Simulation summary

r2SCAN+rVV10 with independent particles and HSE06's gap, at long wavelengths predicts that cubic Cs2InAsCl6 in Fm-3m, No. 225 (gap: HSE06, wavelength: 589, thickness: 500) has a n(0) (IPA) of 2.83 and an IPA birefringence Δn(0) in the static limit of 0.000.

As measured, SnBr2 (Pnma) has a density of 4.923 g/cm³. rVV10 predicts that orthorhombic tin(II) bromide in Pmn2_1, No. 31 has a calculated density of 4.60 g/cm³.

r2SCAN+rVV10 gives CuSiO2F2 in P21/m (remark: the magnetic order is undecided) a magnetic moment per atom of 0.17 μ_B/atom.

r2SCAN+D4 predicts that S2O3Cl3 in P1 has an E_f of -0.72 eV/atom.